DFT results

- glassy GeSe2, one Ne atom, at one cell's lowest site, centred 3.33 Å from the nearest atom of the undisturbed glass, closest contact Ne to Se 3.34 Å, at rest: r²SCAN+rVV10 (remark: a learned potential made the glass) q_Bader(Ne) -0.04 e, maximum atomic displacement of the glass 0.04 Å, glass strain energy 0.00 eV
- glassy Ga2O3, one Ne atom, at one cell's bottleneck, in a ring of 5 Ga and 5 O atoms, centred 1.52 Å from the nearest atom of the undisturbed glass, closest contact Ne to O 2.22 Å, at the transition state: r²SCAN+rVV10 (remark: a learned potential made the glass; bonds of the glass change) q_Bader(Ne) -0.06 e, maximum atomic displacement of the glass 1.02 Å, glass strain energy 1.18 eV
- glassy MgSiO3, one Ne atom, at one cell's lowest site, centred 2.62 Å from the nearest atom of the undisturbed glass, closest contact Ne to O 2.71 Å, at rest: r²SCAN+rVV10 (remark: a learned potential made the glass) q_Bader(Ne) -0.03 e, maximum atomic displacement of the glass 0.09 Å, glass strain energy 0.01 eV
- glassy SnO2, one Ne atom, at one cell's lowest site, centred 2.35 Å from the nearest atom of the undisturbed glass, closest contact Ne to O 2.45 Å, at rest: r²SCAN+rVV10 (remark: a learned potential made the glass) q_Bader(Ne) -0.05 e, maximum atomic displacement of the glass 0.10 Å, glass strain energy 0.08 eV